DFT results

At the MACE-MPA-0 (machine-learned potential) level, a vanadium substitutional on W (site 2 of 2) in TaNbW₂Se₈ (space group P3m1, #156) (substituted fraction x = 1/8) (remark: doubtful: it includes the strain energy of another functional's geometry) shows a ΔE_sub of -0.16 eV. According to HSE06, an In substitutional on Zn in CaZn₂GaAl (space group I4̄m2, #119) (substituted fraction x = 1/10) has a ΔE_sub of 0.05 eV. At the r²SCAN level, a Nb substitutional on vanadium in Ta₅VSn₂ (space group P4̄m2, #115) (substituted fraction x = 1/4) shows a ΔE_sub of -0.36 eV. According to LDA, Zn substituting for Al in In3AlAsSb3 (space group P3m1) (1 in 4) (remark: doubtful: it includes the strain energy of another functional's geometry) has a ΔE_sub of 0.47 eV. According to PET-OMat-S (machine-learned potential), a Li substitutional on Ga in chalcopyrite CuGaS₂ (substituted fraction x = 1/8) has a ΔE_sub of -0.04 eV. At the HSE06 level, Sb substituting for Si in Co2AlSi2 (space group P-3m1) (1 in 18) (remark: doubtful: it includes the strain energy of another functional's geometry) shows a ΔE_sub of 1.50 eV. At the PBEsol level, a La substitutional on Ba (next to 5 Ba and 4 Ga) in Ba₄AuGa (space group P4/mmm, #123) (substituted fraction x = 1/16) shows a ΔE_sub of 0.07 eV. According to optB88-vdW, a Pd substitutional on In in fluorite-type PtIn₂ (substituted fraction x = 1/16) (remark: doubtful: it includes the strain energy of another functional's geometry) has a ΔE_sub of 0.37 eV. According to PBEsol, a Pd substitutional on Fe in L12 Ni₃Fe (substituted fraction x = 1/8) has a ΔE_sub of 0.51 eV. According to HSE06+D3(BJ), As substituting for Se (site 4 of 4) in VMo2NbSe8 (space group P-6m2) (1 in 24) (remark: doubtful) has a ΔE_sub of 1.66 eV. At the PBEsol level, a Bi substitutional on Te in Cu₃NiTe₄ (space group P4̄3m, #215) (substituted fraction x = 1/16) shows a ΔE_sub of 0.60 eV. At the r²SCAN level, Pt substituting for Rh in ScMnRh2 (space group P4/mmm) (1 in 16) shows a ΔE_sub of -0.70 eV. According to vdW-DF2, As substituting for S in Zr3SSe4Te (space group P3m1) (1 in 4) (remark: doubtful: it includes the strain energy of another functional's geometry) has a ΔE_sub of 2.21 eV. According to PET-OMat-S (machine-learned potential), a Sb substitutional on Ge (site 1 of 4) in Ni₆PtGe₄ (space group P3m1, #156) (substituted fraction x = 1/12) has a ΔE_sub of 0.15 eV. According to MACE-MPA-0 (machine-learned potential), Sn substituting for Al in SrGa2Al (space group Pnma) (1 in 8) has a ΔE_sub of 0.01 eV. According to r²SCAN, As substituting for S (site 4 of 6) in Sn2S3Se (space group P3m1) (1 in 18) (remark: doubtful: it includes the strain energy of another functional's geometry) has a ΔE_sub of 2.08 eV.